Simulation summary

## K2HOBr(100) slab (space group No. 11), film thickness 19.0 Å
SCAN results
ionization energy: 4.69 eV

## Y6GaTe5(010) slab (space group No. 12), film thickness 12.8 Å
r2SCAN+D3(BJ)-ATM results
work function: 2.89 eV

## Mg4Rh2AuCu (space group No. 166), neutral Rh-on-Cu antisite defect (Rh_Cu), 32 atoms per supercell, pure elements as reference
r2SCAN+SOC results
remark: doubtful: it includes the strain energy of another functional's geometry
defect formation energy: -1.19 eV

## FeCo5Al6 (space group Cmmm)
SevenNet-0 (machine-learned potential) results
shear modulus (Hill average): 79.31 GPa
Young's modulus (Hill average): 209.4 GPa
Poisson's ratio (Hill average): 0.320
longitudinal speed of sound in a polycrystal: 7.017 km/s
transverse speed of sound in a polycrystal: 3.608 km/s
elastic Debye temperature: 530.9 K

## MgHg2SeTe2(010) slab (space group No. 8), film thickness 9.0 Å
LAK results
electron affinity: 4.01 eV

## Ba2LaRuO6 (space group No. 148), Pt-on-Ru substitution (Pt_Ru), 1-in-4 replacement
PBEsol results
remark: not the ground state
net spin moment of the cell: 8 μB
largest spin moment on one atom: 1.486 μB

## Pt2Sn3 (space group P63/mmc), Cd substituting for Sn (10-fold site), 4.17% Cd
SCAN+rVV10 results
density of states within about 0.4 eV of the Fermi level: 0.306 states/eV per atom

## BaPtZnIn(11-20) slab (space group No. 160), film thickness 6.7 Å
r2SCAN+SOC results
density of states within about 0.2 eV of the Fermi level: 0.438 states/eV per atom